Simulation summary

hybrid DFT (HSE06) run on K₂NaSbCl₆ (space group R3, rhombohedral), substitutional Sr on the K site (site 2 of 2), 1 in 8 (remark: doubtful: it includes the strain energy of another functional's geometry) finished: ΔE_sub = 0.1 eV
hybrid DFT (HSE06) run on AgZn₂AlS₄ (space group I4̄2m, tetragonal), substitutional Cd on the Zn site, 1 in 8 (remark: doubtful: it includes the strain energy of another functional's geometry) finished: ΔE_sub = 0.4 eV
hybrid DFT (HSE06) run on LaTaO4 (space group Cmc21), Bi substituting for Ta, 1 in 4 (remark: doubtful: two programs disagree under PBEsol) finished: ΔE_sub = 8.6 eV
vdW-DF-cx run on zirconium tungstate (space group Pmn2₁, orthorhombic), substitutional Se on the O site (site 4 of 6), 1 in 32 (remark: doubtful: it includes the strain energy of another functional's geometry) finished: ΔE_sub = 2.9 eV
DFT (r2SCAN) run on Ca2Pd3Al4Ge (space group P-4m2), Y substituting for Ca, 1 in 8 finished: ΔE_sub = -0.6 eV
DFT-PBEsol run on CaMg2MnSe4 (space group Fmmm), Bi substituting for Se (next to 1 Ca, 4 Mg and 1 Mn), 1 in 16 finished: ΔE_sub = 3.0 eV
PET-OMAD-S (machine-learned potential) run on V₅W₄ (space group P3̄m1, trigonal), substitutional Nb on the W site (next to 8 V), 1 in 16 finished: ΔE_sub = 0.3 eV
DFT-PBEsol run on Hf4NiSi (space group P4/mcc), Al substituting for Ni, 1 in 4 finished: ΔE_sub = 0.5 eV
PET-OMat-S (machine-learned potential) run on Ba4IrO6 (space group R-3c), K substituting for Ba (8-fold site), 1 in 16 finished: ΔE_sub = 2.3 eV
DFT (r2SCAN) run on ZrVCu₂Ge₄ (space group P4mm, tetragonal), substitutional In on the Ge site (next to 4 Cu and 4 V), 1 in 16 finished: ΔE_sub = 0.5 eV
SevenNet-l3i5+D3(BJ) (machine-learned potential) run on IrSF (space group R3m, rhombohedral), substitutional I on the S site, 1 in 16 finished: ΔE_sub = 1.2 eV
DFT (r2SCAN) run on CmSe2 (space group P4/nmm), Br substituting for Se (8-fold site), 1 in 16 finished: ΔE_sub = -0.3 eV